Simulation summary

HSE06 (partly with r2SCAN force constants) + T-matrix and Boltzmann transport gives an As_Zn center in ZnTe (zinc telluride) (charge +1, no free-carrier scattering, 1e20 defects/cm³) (remark: the same calculation in r2SCAN missed its lab check on dopants that give free carriers; the defect's scattering is probably a little low; from a small supercell, whose images affect the defect strongly) a lattice thermal conductivity at 200 K of 11.1 W/(m K), a lattice thermal conductivity at 400 K of 6.48 W/(m K) and a lattice thermal conductivity at 600 K of 4.52 W/(m K).

PBEsol (partly with r2SCAN force constants) + T-matrix and Boltzmann transport predicts that Bi on Mg's site in MgO (space group Fm-3m) (charge +3, no free-carrier scattering, 1e20 defects/cm³) (remark: the same calculation in r2SCAN missed its lab check on dopants that give free carriers; the defect's scattering is probably a little low) has a lattice thermal conductivity at 200 K of 41.8 W/(m K), a lattice thermal conductivity at 400 K of 26.0 W/(m K) and a lattice thermal conductivity at 600 K of 18.2 W/(m K).

PBEsol (partly with r2SCAN force constants) + T-matrix and Boltzmann transport predicts that Cl on P's site in zinc-blende InP (space group F-43m) (neutral, Cl relaxed off the site, like an interstitial beside a vacancy, 1e20 defects/cm³) (remark: the same calculation in r2SCAN missed its lab check; rough, as an atom is too loosely held to be harmonic) has a lattice thermal conductivity at 200 K of 15.2 W/(m K), a lattice thermal conductivity at 400 K of 9.66 W/(m K) and a lattice thermal conductivity at 600 K of 7.15 W/(m K).

PBEsol (partly with r2SCAN force constants) + T-matrix and Boltzmann transport predicts that a Ru_Al center in AlN (aluminum nitride) (charge -2, 3 unpaired electrons, no free-carrier scattering, 1e20 defects/cm³, averaged over directions) (remark: the same calculation in r2SCAN missed its lab check on dopants that give free carriers; the defect's scattering is probably a little low; leaves out scattering by the defect's spin or reorientation) has a lattice thermal conductivity at 200 K of 127 W/(m K), a lattice thermal conductivity at 400 K of 80.5 W/(m K) and a lattice thermal conductivity at 600 K of 60.9 W/(m K).